Task: estimate the r²SCAN+rVV10 result for a free-standing (111) film of 5 cation layers cut from monoclinic (P21/c) ZrO2 (with 1 × (O replaced by 2 F) on each face per 49 Å² cell) (remark: not checked against measurements; the k-mesh can miss a band edge).
Answer: IP (average of both sides) 7.84 eV, E_ea averaged over the two sides 3.63 eV and calculated E_g (counting any surface states) 4.21 eV

Q: What does one-shot HSE06 on r²SCAN+rVV10 orbitals and geometries give for a vacuum-separated Hf0.5Zr0.5O2 (111) slab containing 8 cation planes and constructed from the non-centrosymmetric orthorhombic structure (space group Pca2_1) (polarization along the c axis, alternating Hf/Zr layers, bare surfaces) (remark: not checked against measurements; the k-mesh can miss a band edge)?
A: The ionisation potential at the positive polar surface is 4.84 eV, the IE of the P⁻ face is 7.95 eV, the E_vac − E_CBM at the positive polar face is 2.03 eV, the EA of the negatively polarized surface is 5.14 eV and the calculated E_g (counting any surface states) is 2.81 eV.